{"compound": "amorphous phase of InGaZnO4 (3 K/ps quench)", "system": "O atom (bonded to 2 Ga and 1 Zn; 2.77 Å from the defect) at an O vacancy holding one H (charge +1; as H on metal; the missing O was bonded to 1 In, 1 Ga and 2 Zn; nearest metals Ga at 1.9 Å, Zn at 2.1 Å, Zn at 2.5 Å, In at 2.6 Å and Ga at 3.5 Å)", "method": "LAK on r2SCAN geometries", "remark": "such values missed their lab check; a learned potential made the glass", "oxygen-17 quadrupolar coupling C_Q [MHz]": 4.07}
{"compound": "Hf0.5Zr0.5O2 with the monoclinic P21/c structure, Ga acceptors on 12.5% of the cation sublattice, O-site vacancies (3.12%) providing charge compensation", "system": "epitaxially strained to the (001) plane of the polar phase at -2% biaxial strain, in its own lowest-energy orientation, single Hf14Zr14Ga4O62 SQS", "method": "r2SCAN+rVV10", "ECN of O": 3.3, "average first-shell bond length of O [angstrom]": 2.088}